Calculated properties

r2SCAN+rVV10 gives tetrakis(ethylmethylamido)hafnium adsorbed on a full inhibitor layer of 3-hexyne (bound by hexyne → C6H9* + ½ H2; 2.7 per nm²), less one molecule per cell, on clean (111) facet of Cu (A = 1.48 nm² per cell) a shortest distance from the molecule's H to the surface's Cu of 2.54 Å, a precursor Hf height above the top non-hydrogen atom of the undisturbed layer of 2.8 Å and a Q_Bader(adsorbate) of -0.01 e.